Computed values

Compound	Theory	Result
Im-3m Li(100) on Cmcm TiSi2(010), fit 3	r2SCAN+rVV10	shortest distance across the interface 2.47 Å; V_CPD -2.37 eV
tetragonal Sr4As2O(001)/sulvanite-type Cu3VSe4(100) junction	r2SCAN+rVV10	shortest distance across the interface 2.28 Å
Fd-3m LaRh2(100) on Pm-3m Sr3BiN(100), fit 2	r2SCAN+rVV10	shortest distance across the interface 1.95 Å; interfacial dipole energy 1.61 eV
cubic V3Sb(111)/trigonal HfS2(0001) junction	r2SCAN+rVV10	shortest distance across the interface 2.29 Å; interfacial dipole energy -1.40 eV